Simulation summary

Formula; Symmetry; Functional; Lowest zone-centre optic mode frequency (negative when imaginary) [1/cm]
NbVN2; Pmm2; PET-MAD-S 1.6 (machine-learned potential); 258.6